Compound  Space group  System  Theory  Remark  Surface energy γ [J m⁻²]
L11 PtCu  R-3m  (10-10) surface, 6.3 Å film  PBEsol  doubtful: it includes the strain energy of another functional's geometry  2.1
rock-salt ScSe  -  (001) face, d$_{slab}$ = 5.4 Å  PBEsol  -  0.4
Hf$_{3}$ZrCN  Amm2, #38  (010) face, d$_{slab}$ = 11.3 Å  PBE  doubtful: it includes the strain energy of another functional's geometry  2.2
LaYV$_{2}$O$_{8}$  I-4m2, #119  (100) face, d$_{slab}$ = 7.3 Å  PET-MAD-S 1.6 (machine-learned potential)  -  0.5
TaMo$_{4}$  R-3m, #166  (0001) face, d$_{slab}$ = 9.1 Å  PET-OMat-S (machine-learned potential)  -  2.8
VMo3  Cmmm  (010) surface, 4.4 Å film  PBEsol  -  3.0
PtCu$_{2}$  I4/mmm, #139  (100) face, d$_{slab}$ = 4.1 Å  r²SCAN  doubtful: the cell's symmetry or starting geometry may have kept it from a lower structure  2.0
Fe$_{2}$CoNi  P4/mmm, #123  (110) face, d$_{slab}$ = 4.1 Å  LDA  doubtful: it includes the strain energy of another functional's geometry  2.4
MnP-type NiGe  -  (100) face, d$_{slab}$ = 8.1 Å  revPBE  doubtful: it includes the strain energy of another functional's geometry  1.5
ordered WGe$_{0.5}$Si$_{1.5}$  Amm2, #38  (010) face, d$_{slab}$ = 9.2 Å  PET-MAD-S 1.6 (machine-learned potential)  -  2.0
anatase-type SnO$_{2}$  -  (001) face, d$_{slab}$ = 20.8 Å  PBE  -  1.4
ordered Sc$_{0.5}$In$_{0.5}$N  P3m1, #156  (11-20) face, d$_{slab}$ = 3.6 Å  r²SCAN  -  1.5